{"compound": "bixbyite In2O3", "space_group": "Ia-3", "system": "Mg on In's site next to a vacancy of In, charge -1, spin 1/2, on the In site with 6 O at a mean 2.18 Å and the In site with 6 O at a mean 2.19 Å, about C1 symmetry, nucleus: In with 6 O at 2.09 to 2.49 Å, 3.33 Å from the atom with the most spin", "method": "PBEsol on HSE06 geometries", "¹¹⁵In nuclear quadrupole coupling constant [MHz]": 292, "Voronoi spin population of the atom [electrons]": 0.000}
{"compound": "monoclinic IGZO (InGaZnO4)", "space_group": "P2/m, monoclinic", "system": "iron dopant on a gallium site, Ga and Zn ordered in rows, charge 0, spin 5/2, about Cs symmetry, nucleus: In with 6 O at 2.15 to 2.21 Å, 3.62 Å from the atom with the most spin, mean of 2 alike", "method": "r2SCAN on HSE06 geometries", "¹¹⁵In nuclear quadrupole coupling constant [MHz]": 144, "Voronoi spin population of the atom [electrons]": 0.003}